DFT results

According to an optimally tuned hybrid (PBE-based), BeSiAs2 (Pmc2_1) has a tuned amount of Fock exchange in the short range of 27.3 % and a Wannier spread Ω of the orbital used for tuning of 3.06 Å².

According to an optimally tuned hybrid (PBE-based), Au2SiO3 (C2/c) has a tuned amount of Fock exchange in the short range of 35.9 % and a Wannier spread Ω of the orbital used for tuning of 1.25 Å².

According to an optimally tuned hybrid (PBE-based), LiAlSi2As4 (I-4) has a tuned amount of Fock exchange in the short range of 28.0 % and a Wannier spread Ω of the orbital used for tuning of 3.16 Å².

According to an optimally tuned hybrid (PBE-based), Ba4Sb2O (Pcca) has a tuned amount of Fock exchange in the short range of 35.2 % and a Wannier spread Ω of the orbital used for tuning of 4.79 Å².

At the an optimally tuned hybrid (PBE-based) level, Sn3GeO8 (Cmmm) shows a tuned amount of Fock exchange in the short range of 25.5 % and a Wannier spread Ω of the orbital used for tuning of 0.83 Å².

At the an optimally tuned hybrid (PBE-based) level, BiGaSe3 (Ama2) shows a tuned amount of Fock exchange in the short range of 24.6 % and a Wannier spread Ω of the orbital used for tuning of 3.67 Å².

At the an optimally tuned hybrid (PBE-based) level, MgZnSi2P4 (I-4) shows a tuned amount of Fock exchange in the short range of 24.7 % and a Wannier spread Ω of the orbital used for tuning of 2.79 Å².

At the an optimally tuned hybrid (PBE-based) level, PbBe4TiO7 (F-43m) shows a tuned amount of Fock exchange in the short range of 25.6 % and a Wannier spread Ω of the orbital used for tuning of 1.27 Å².

According to an optimally tuned hybrid (PBE-based), BaAcAgTe3 (Pnma) has a tuned amount of Fock exchange in the short range of 40.1 % and a Wannier spread Ω of the orbital used for tuning of 3.45 Å².

At the an optimally tuned hybrid (PBE-based) level, Rb2HgCd2Te4 (Ibam) shows a tuned amount of Fock exchange in the short range of 31.3 % and a Wannier spread Ω of the orbital used for tuning of 3.64 Å².

According to an optimally tuned hybrid (PBE-based), orthorhombic LaInO3 (Pnma) has a tuned amount of Fock exchange in the short range of 22.4 % and a Wannier spread Ω of the orbital used for tuning of 1.41 Å².

At the an optimally tuned hybrid (PBE-based) level, CsY2AsTe2 (P-3m1) shows a tuned amount of Fock exchange in the short range of 36.2 % and a Wannier spread Ω of the orbital used for tuning of 3.49 Å².

At the an optimally tuned hybrid (PBE-based) level, TlAsO3 (R-3) shows a tuned amount of Fock exchange in the short range of 48.4 % and a Wannier spread Ω of the orbital used for tuning of 2.46 Å².

At the an optimally tuned hybrid (PBE-based) level, GaTeI (Pnnm) shows a tuned amount of Fock exchange in the short range of 45.2 % and a Wannier spread Ω of the orbital used for tuning of 2.38 Å².

According to an optimally tuned hybrid (PBE-based), SrCaTeSe (R3m) has a tuned amount of Fock exchange in the short range of 40.2 % and a Wannier spread Ω of the orbital used for tuning of 3.02 Å².

According to an optimally tuned hybrid (PBE-based), Mg4Sc5In3S16 (P2) has a tuned amount of Fock exchange in the short range of 31.1 % and a Wannier spread Ω of the orbital used for tuning of 2.08 Å².